Calculated properties

RuPt₄Ni₃ (space group I4/mmm, #139) by AM05 (remark: doubtful: it includes the strain energy of another functional's geometry) → enthalpy of formation 0.0 eV atom⁻¹
Cu₃AgZn₂Si₂Te₈ (space group C2, #5), +1% biaxial (010) strain at constant perpendicular cell length by r2SCAN → median ħω of optical transitions 3.621 eV, energy difference ΔE with respect to the unstrained lattice 1.909 meV atom⁻¹, avg. in-plane stress (+ = tension) 1.170 GPa
Zn₂AuAl (space group P4/mmm, #123), keeping the Ag₂AuAl lattice by MS1 (remark: doubtful) → mean carrier speed at the Fermi energy 10.58 10⁵ m/s
UNiSb₂ (space group P4/nmm, #129) by PET-OMat-S (machine-learned potential) (remark: not the ground state) → V/N 22 Å^3/atom
In₁₂C₂P₃N (space group P1, #1) by MACE-MPA-0 (machine-learned potential) → V/N 22 Å^3/atom
C5H5NTe3 (space group P-1), at 4.5 GPa by LDA (remark: doubtful: the gap is so narrow that the bands may be crossed or inverted) → calculated band gap 0.1 eV
In4Ga3AlAs8 (space group P-4m2), -1.5% uniaxial strain along [110] by HSE06 → V/N 25 Å^3/atom
Sr₃TiPbO₇ (space group I4mm, #107) by HSE06 → enthalpy of formation -2.5 eV atom⁻¹
HfPdMn (space group I4mm, #107) by HSE06 → enthalpy of formation -0.5 eV atom⁻¹
C₂₀H₁₄P₂O₂ (space group P1̄, #2) by HSE06+D3(BJ) → calculated lowest direct band-gap energy E_dir 2.039 eV
Mg₄ScSe₅ (space group I4/mmm, #139) by PBEsol → calculated band gap 0.0 eV
Zr₃IrCoNiAl₃ (space group P6̄, #174), biaxially strained by +1.2% in the (0001) plane by PBEsol → density of electronic states g(E) within roughly 0.2 eV on either side of the Fermi level 0.519 states/eV per atom, avg. in-plane stress (+ = tension) 1.701 GPa
Sn₂BiScSe₂S₃ (space group Cm, #8), biaxially strained by +2.4% in the (001) plane by PET-OMat-S (machine-learned potential) → V/N 28 Å^3/atom
Ba₂PtNiSb₂ (space group P6̄m2, #187) by MACE-MPA-0 (machine-learned potential) (remark: without LO-TO splitting) → maximum zone-center phonon frequency (no LO-TO splitting) 167 cm⁻¹
ZrTiTa₂Hf₄Ge₄ (space group Pmm2, #25) by SOGGA → density of electronic states g(E) within roughly 0.4 eV on either side of the Fermi level 0.695 states/eV per atom
Ti₂Se (space group P6₃/mmc, #194) by RPA@r²SCAN → enthalpy of formation -0.8 eV atom⁻¹